Computed values

1. zinc blende boron nitride, Zr replacing B, Δμi = 0 for all elements, relative to the elemental phases: DFT-HSE06 (remark: a hybrid suits this metal reservoir poorly; not checked against measurements) midgap formation energy 8.60 eV, thermodynamically stable charge state at EF = E_VBM + Eg/2 1 e, formation energy at the VBM for charge state +1 5.71 eV
2. H3PO4 + GaCl2(PH2)(H2O) → P(O)(OH)2(OGaCl2(H2O)) + PH3 in water, undissociated solutes at 1 mol L⁻¹ in pure water, no explicit solvent molecules: LC-ωPBE-D3(BJ)/SMD//B3LYP-D4 (remark: checked against only a few measurements) ΔG at 25 °C -43.0 kJ/mol
3. vacant O site in amorphous In–Zn oxide (In:Zn = 1:5), averaged over sites: HSE06 (relaxed in HSE06) + transition-state theory with r2SCAN prefactors (remark: a learned potential made the glass; not checked against measurements) order of magnitude (log10) of the per-second rate of the vacancy's lowest-barrier move at 100 °C, charge state +2 4.2, order of magnitude (log10) of the per-second rate of the vacancy's lowest-barrier move at 250 °C, charge state +2 6.7, order of magnitude (log10) of the per-second rate of the vacancy's lowest-barrier move at 400 °C, charge state +2 8.1
4. polar Pca2₁ phase of Hf0.5Zr0.5O2 with 6.25 cat.% Ca and compensating vacancies on 3.12% of O sites, zero stress, single Hf15Zr15Ca2O62 SQS, single domain, axis 1 ∥ long axis, axis 3 ∥ P (fluorite reference): DFT-r2SCAN (remark: not checked against measurements) elastic stiffness coefficient c11 (Voigt notation) 341 GPa, elastic stiffness coefficient c22 (Voigt notation) 370 GPa, elastic stiffness coefficient c33 (Voigt notation) 376 GPa, elastic stiffness coefficient c23 (Voigt notation) 126 GPa, elastic stiffness coefficient c13 (Voigt notation) 109 GPa, elastic stiffness coefficient c12 (Voigt notation) 137 GPa
5. reaction Ru(Cp)* → Ru* + (Cp)* on Ru(10-15): harmonic transition-state theory on rev-vdW-DF2 (remark: this method missed its lab check on barriers) log10 of the forward rate coefficient in s⁻¹ at 200 °C 2.7, log10 of the forward rate coefficient in s⁻¹ at 300 °C 4.6, log10 of the forward rate coefficient in s⁻¹ at 400 °C 5.9, log10 of the reverse rate constant in s⁻¹ at 300 °C, per site at unit coverages 6.8
6. HZO in Pc, monoclinic, Mg replacing Hf, polar orthorhombic phase, Hf and Zr in alternate (001) planes, charge -1, spin 1/2, about C1 symmetry, nucleus: O with 1 Hf at 1.99 Å, 1 Zr at 2.08 Å and 1 Mg at 2.16 Å, 2.67 Å from the atom with the most spin: DFT-HSE06 ¹⁷O isotropic hyperfine coupling constant -6.48 MHz, anisotropic part b of the ¹⁷O hyperfine interaction (A∥ = a_iso + 2b) -6.35 MHz, ¹⁷O nuclear quadrupole coupling e²Qq/h -0.95 MHz, asymmetry parameter η 0.42, N↑ − N↓ in the atom's Voronoi cell 0.035 electrons, s-projected spin magnetization within the atom's PAW sphere 0.001 electrons
7. the reaction SiHCl2* → SiCl2* + H* on Si-terminated C54-TiSi2(111): RPBE//rev-vdW-DF2 intrinsic activation energy of the surface step, from the adsorbed reactant 0.23 eV
8. Ir(111)-(2×2) with 0.25 ML of O in fcc sites, S atom (bonded to H and C, and to Ir of the surface) of intact adsorbed MeSH, surface coverage 0.98 nm⁻²: RPBE ΔSCF on r2SCAN+rVV10 geometries (remark: not checked against measurements) core-level S 2p3/2 binding-energy shift (relative to S bonded to H and C in gaseous MeSH, after adding the adsorbate-free surface's work function) -0.33 eV